{"formula": "corundum (aluminium oxide)", "case": "iron interstitial, charge -1, spin 1/2, about C1 symmetry, nucleus: Al with 6 O at 1.73 to 2.02 Å, 4.49 Å from the atom with the most spin", "xc": "DD-PBE0 on HSE06 geometries", "remark": "this charge is never the stable one; the isotropic part lacks core polarization", "isotropic component of the aluminum-27 hyperfine interaction [MHz]": -22.0, "²⁷Al anisotropic hyperfine constant b (A∥ = a + 2b) [MHz]": -0.75}
{"formula": "adlayer of acac on Si-terminated NiSi2(111)", "case": "1.54 nm² cell, acac: acetylacetonate", "xc": "r²SCAN+rVV10//rev-vdW-DF2", "remark": "not checked against measurements; lies above a mixture of thinner and denser layers in rev-vdW-DF2", "adsorbate formation energy, averaged over all adsorbates at 3.3/nm², with respect to CH4(g), H2O(g) and H2(g) [eV]": 4.89}
{"formula": "clean CoSi2(111) with the surface stacking sequence Si/Co/Si", "case": "C atom (bonded to 3 H and Pt; 5.5 Å above the adsorbate-free surface's top heavy atom; one of 2 alike) of intact adsorbed Pt(MeCp)Me3, surface concentration Γ = 0.91 nm⁻²", "xc": "r²SCAN ΔSCF on r²SCAN+rVV10 geometries", "remark": "not checked against measurements; a charge-transfer final state, so the main line may lie higher", "C 1s CLS vs. C bonded to 3 H and Pt in gaseous (CH3C5H4)Pt(CH3)3, aligned to the vacuum level by adding the adsorbate-free slab's work function [eV]": 0.32, "final-state (screening) part of the C 1s shift (relative to C bonded to 3 H and Pt in gaseous Pt(MeCp)Me3, after adding the adsorbate-free surface's work function) [eV]": -1.49}
{"formula": "one Ta atom on suspended single-layer 1H-WSe2 with two vertically aligned Se vacancies, one per face", "case": "adsorbed state, 79-atom supercell of the sheet", "xc": "r²SCAN+rVV10", "highest occupied eigenvalue aligned to the electrostatic vacuum potential on the atom's side [eV]": -4.44, "lowest unoccupied molecular orbital (LUMO) energy with respect to the vacuum on the atom's side of the sheet [eV]": -3.95}
{"formula": "isolated Ne⁰–K⁰ atom pair", "case": "lowest unrestricted SCF solution located", "xc": "scalar-relativistic r²SCAN", "remark": "spin-contaminated, so the true ground state's may differ", "number of excess majority-spin electrons at a distance of 0.5 Å": 1}
{"formula": "hcp Ru(0001) / 4 atomic planes of W2N (fcc metal with ordered N in half of its octahedral holes)(001) / hcp Ru(0001) junction", "case": "bottom layer first, near-coincidence cell with 15, 5 and 15 surface unit cells, strain no more than 2.4%, twist angles between neighbouring crystals' close-packed directions θ1 = 4°, θ2 = 4°", "xc": "DFT (r2SCAN)", "remark": "an idealized interface; a layer is distorted or partly rebuilt; a lower structure may exist", "areal Bader charge density of the bottom Ru [e/nm²]": -2.6, "electrons lost per unit area by the W2N (Bader analysis, negative if gained) [e/nm²]": 4.8, "net Bader charge of the upper Ru normalised to interface area [e/nm²]": -2.2}
{"formula": "low-density amorphous structure of InGaZnO4 at 5.24 grams per cubic centimetre", "case": "Zn atom (neighbours O at 1.86 and 1.99 Å; H at 1.63 and 1.87 Å; nearest metal Zn at 2.84 Å; 1.63 Å from the defect) at an O vacancy holding two H (charge 0; as two H on metals; the missing O was bonded to 2 Ga and 1 Zn; nearest metals Zn at 1.7 Å, Ga at 2.0 Å, Ga at 2.7 Å, Zn at 2.8 Å and Zn at 3.5 Å)", "xc": "DFT (r2SCAN)", "remark": "not checked against measurements; a learned potential made the glass; includes a lasting rearrangement of the glass; with the core hole its sign may differ", "initial-state Zn 1s core-level shift (CLS) from the mean Zn binding energy in the defect-free film [eV]": 1.14, "initial-state contribution to the Zn 1s binding energy shift, referenced to the same atom with no defect present [eV]": 1.26}
{"formula": "added fluorine atom in amorphous Ta36Si14N50", "case": "in one cell, at the highest saddle of the easiest endless path, with nearby atoms Si 1.88, Ta 2.07, Si 2.16 Å away", "xc": "DFT (r2SCAN)", "remark": "a learned potential made the glass", "QTAIM charge on F [e]": -0.85, "partial atomic volume Ω_F (rough estimate) [Å3]": 0.5, "largest single-atom displacement in the host matrix (species: N) [Å]": 0.67}
{"formula": "the reaction NH3* → NH2* + H* on Ru(0001) precovered with 1.3 PhEt per nm²", "case": "1.59 nm² cell, PhEt: ethylbenzene", "xc": "rev-vdW-DF2", "remark": "not checked against measurements", "reaction energy for separately adsorbed reactants and products [eV]": -0.17}
{"formula": "(101)-oriented alpha-cristobalite SiO2 with 4.9 Q3 Si-OH surface sites per nm²", "case": "band of the symmetric C-H stretch of CH3 bonded to O (3 modes per cell) at the reacting site after the step O-H* + Hf(OMe)4 → O-Hf(OMe)3* + MeOH, slab model with a cell area of 1.6 nm²", "xc": "r²SCAN+rVV10", "remark": "the product may have lower forms", "mean length of the bonds involved in the stretch [Å]": 1.095, "interatomic force constant along the bond axis, from the Cartesian Hessian [eV/Å²]": 29.1}
{"formula": "Sn(NMe2)4 adsorbed on bare Ir(111)", "case": "coverage 0.98 per nm², reacted: split into SnC6H18N3 (on Ir) and C2H6N (on Ir), 1 Sn-N bond opened", "xc": "vdW-DF2", "remark": "the same calculation in r2SCAN+rVV10 missed its lab check; other products may be lower", "reactive adsorption energy from the gas (negative if exothermic) [eV]": -3.00}
{"formula": "amorphous phase of HfSiO4", "case": "one He atom, at the bottleneck of one simulation cell, within a ring of 4 Hf, 2 Si and 6 O, centered 2 Å from the nearest atom of the unperturbed glass, shortest contact He···O 2.29 Å", "xc": "PBE0-D3(BJ) on r²SCAN+rVV10 geometries", "remark": "not checked against measurements; a learned potential made the glass", "bottleneck energy of the easiest permeation path through the glass, relative to the permeant in vacuum [eV]": 0.30, "migration barrier from the lowest-energy site to the highest saddle point on the most favorable path through the glass [eV]": 0.36}
{"formula": "bare Mo(110)", "case": "reaction MoO2Cl2 → MoOCl2* + O* at a full inhibitor layer of 1-hexyne (bound by BuCCH → C6H9* + ½ H2; 5.9 per nm²), 1.54 nm² cell", "xc": "rev-vdW-DF2//r²SCAN+rVV10", "remark": "not checked against measurements; the inhibitors move aside, over an unknown barrier", "energy of the adsorbed products relative to the separated reactants [eV]": -1.08}
{"formula": "restructured a-Si3N4 with NH2 and NH groups after adsorption of 6.9 HF molecules per nm²", "case": "in-plane supercell area: 1.16 nm2", "xc": "r²SCAN+rVV10", "remark": "a rebuilt layer, which a real surface needn't reach; one patch of a glass that a learned potential made", "mean Bader charge of added F bonded to 1 Si [e]": -0.88, "d(F-Si), mean for added F bonded to 1 Si [Å]": 1.609}
{"formula": "zinc-blende InAs", "sg": "F-43m", "case": "H on As's site, in the growth that favours it most, with chemical potentials relative to the elements of -0.71 eV for H and -0.72 eV for As", "xc": "r²SCAN+rVV10 with HSE06 band edges", "remark": "not checked against measurements", "defect formation energy at the valence band maximum (q = 0) [eV]": 2.67, "defect formation energy at the valence band maximum (q = -1) [eV]": 3.62}
{"formula": "Si(100)-(2×1), with one NH2 and one H on each dimer, and every NH2 on the same side of the row", "case": "surface N atom (bonded to 2 H and Si, and to Al of the adsorbate; donating an H bond to N; 0.1 Å below the adsorbate-free surface's top heavy atom) beside intact adsorbed AlMe2Cl, coverage 0.85 per nm²", "xc": "r²SCAN on r²SCAN+rVV10 geometries", "ground-state Bader charge of N [e]": -1.74, "Bader charge of N with the core hole (hole charge included) [e]": -1.55}
{"formula": "gas-phase dissociative electron attachment e⁻ + SnMe3(GeH3) → SnMe2(GeH3)⁻ + CH3", "xc": "r²SCAN-D4//ωB97X-D3(BJ)", "remark": "not checked against measurements", "0 K thermochemical limit for the reaction [eV]": 0.65}
{"formula": "baddeleyite (zirconium oxide)", "case": "oxygen–zirconium divacancy, charge -1, spin 1/2, on the O site with 3 Zr at a mean 2.09 Å, about C1 symmetry, nucleus: Zr with 7 O at 2.04 to 2.28 Å, 4.55 Å from the atom with the most spin", "xc": "PBEsol on HSE06 geometries", "remark": "this charge is never the stable one", "⁹¹Zr quadrupole coupling constant CQ [MHz]": -23.5, "spin density integrated over the atom's Voronoi cell [electrons]": 0.000}
{"formula": "NH2 adsorbed on bare Ni(111)", "case": "coverage 1.20 per nm², intact", "xc": "rev-vdW-DF2", "remark": "the same calculation in r2SCAN+rVV10 missed its lab check", "E_slab+ads − E_slab − E_ads,free [eV]": -3.01}
{"formula": "surface step Al(C2H5)2* + CoCl2* → Al(C2H5)2Cl* + CoCl* on the Al/Co-terminated (110) face of CoAl", "xc": "harmonic transition-state theory on optB88-vdW//rev-vdW-DF2", "remark": "the same calculation in rev-vdW-DF2 missed its lab check on barriers; the saddle has no imaginary mode on a rigid slab; close to its periodic image, so may depend on the cell's size; the saddle is only one stage's, and another may be higher; the barrier may be too low, as DFT didn't follow the whole path; DFT didn't follow the whole path", "log10 of the forward reaction rate per site in s⁻¹ at unit coverages and 200 °C": 9.2, "log10 of the forward reaction rate per site in s⁻¹ at unit coverages and 300 °C": 9.9, "log10 of the forward reaction rate per site in s⁻¹ at unit coverages and 400 °C": 10.4}
{"formula": "otherwise H-covered Ge(001) with a (2×1) reconstruction", "case": "reaction SiH2I2(g) → SiH2I* + I* (dissociative adsorption) at the two atoms of one dimer (bare Ge and bare Ge), 2.56 nm² simulation cell", "xc": "r²SCAN+rVV10", "ZPE contribution to the surface reaction barrier Ea, referenced to the adsorbed reactant [eV]": -0.01, "ΔE_ZPE of the TS with respect to the separated reactants [eV]": 0.00, "ΔE_ZPE of adsorption, prior to reaction [eV]": 0.01, "zero-point energy correction to the reaction energy from the separated reactants to the product [eV]": 0.01}
{"formula": "gaseous InCl2(OPh)⁻", "case": "doublet, anion of: dichloro(phenoxo)indium", "xc": "ωB97X-D3(BJ)", "zero-point energy EZP [eV]": 2.616}
{"formula": "amorphous gallium-zinc oxide (1:1 Ga:Zn)", "case": "Zn atom (bonded to 5 O; 3.09 Å from the defect) at an O vacancy holding one H (charge +1; as H on metal; the missing O was bonded to 3 Ga; nearest metals Ga at 1.7 Å, Ga at 2.0 Å, Ga at 2.7 Å, Zn at 3.2 Å and Zn at 3.2 Å)", "xc": "LAK on r²SCAN geometries", "remark": "such values missed their lab check; a learned potential made the glass", "C_Q (e²qQ/h) of ⁶⁷Zn [MHz]": 13.4}
{"formula": "CsCl-type NiAl(110) / about 10 Å of melt-quenched Ti3SiN4 / CsCl-type NiAl(110) junction", "case": "lowest-energy structure of 3 small-cell samples, stack written from bottom to top, close-packed directions parallel", "xc": "r²SCAN + Landauer transport", "remark": "this method missed its lab check on sharp joins of pure metals; a learned potential made the glass; it has moments that may be an artifact", "specific resistance, ↑ spin channel only [fΩ m²]": 10.9, "AR_↓ [fΩ m²]": 11.3}